| Formula | Space group | Functional | Remark | Bulk modulus K [GPa] |
|---|---|---|---|---|
| monoclinic LiP₃O₈ | C2/m, no. 12 | SevenNet-0 (machine-learned potential) | - | 45 |
| CoPt2Ni6 | C2/m | SevenNet-0 (machine-learned potential) | - | 255 |
| hexagonal MoAs | P6₃/mmc, no. 194 | DFT-r2SCAN | - | 192 |
| tetragonal SnTaBa₂O₆ | P4/mmm, no. 123 | DFT-PBEsol | - | 131 |
| monoclinic Pd₂Cr | P2₁/m, no. 11 | PET-OMat-S (machine-learned potential) | - | 126 |
| tetragonal Ir₂CoCr₁₃ | P4/mmm, no. 123 | MACE-MPA-0 (machine-learned potential) | - | 176 |
| tetragonal Al₂CuCoRh₂Ti₂ | P-4m2, no. 115 | DFT (LDA) | - | 203 |
| cubic Ga₂Ti₆N | Fm-3m, no. 225 | MACE-MPA-0 (machine-learned potential) | doubtful: the cell is unstable against strain in DFT | 137 |